{"formula": "substrate-free ZrO2 film with a thickness of 8 cation layers, cut parallel to the (011) plane of the polar Pca21 crystal", "case": "polar axis c, 1×2 cell, with 3 × (F⁻ added on the positive face and O replaced by F on the negative face) per 76 Å² cell", "xc": "one-shot HSE06 on r2SCAN+rVV10 orbitals and geometries", "remark": "not checked against measurements; the bare film is only metastable; it may have no barrier to the lower form; only metastable", "shift in bulk-based ionization potential from the bare-slab value (averaged over both surfaces) [eV]": 1.06}
{"formula": "substrate-free Hf0.5Zr0.5O2 film with a thickness of 2 cation layers, cut parallel to the (010) plane of the polar Pca21 crystal", "case": "polar axis c, Hf and Zr in alternate planes, with 2 H2O taken up on each face per 27 Å² cell", "xc": "HSE06 on r2SCAN+rVV10 geometries", "remark": "not checked against measurements; the bare film is only metastable; sensitive to the arrangement of H", "shift in bulk-based ionization potential from the bare-slab value (averaged over both surfaces) [eV]": -0.24}
{"formula": "vacuum-separated HfO2 (100) slab containing 6 cation planes and constructed from the antipolar orthorhombic structure (space group Pbca)", "case": "indexed on a 10.0 × 5.2 × 5.0 Å cell, with 1 H2O taken up on each face per 26 Å² cell", "xc": "r2SCAN+rVV10", "remark": "not checked against measurements; the bare film is only metastable; sensitive to the arrangement of H", "shift in bulk-based ionization potential from the bare-slab value (averaged over both surfaces) [eV]": -0.91}
{"formula": "unsupported (110) nanosheet of 10 cation layers taken from cubic rock-salt ZnO (Fm-3m)", "case": "2×2 cell, with 5 H2O taken up on each face per 51 Å² cell", "xc": "one-shot HSE06 on r2SCAN+rVV10 orbitals and geometries", "remark": "not checked against measurements; some molecules are loosely bound and turn easily; sensitive to the arrangement of H", "shift in bulk-based ionization potential from the bare-slab value (averaged over both surfaces) [eV]": -0.31}
{"formula": "freestanding rutile-type SnO2 (P42/mnm) nanosheet with (110) faces and a thickness of 4 cation layers", "case": "2×1 cell, with 4 HF taken up on each face per 43 Å² cell", "xc": "one-shot HSE06 on r2SCAN+rVV10 orbitals and geometries", "remark": "not checked against measurements; some molecules are loosely bound and turn easily; sensitive to the arrangement of H", "shift in bulk-based ionization potential from the bare-slab value (averaged over both surfaces) [eV]": 0.57}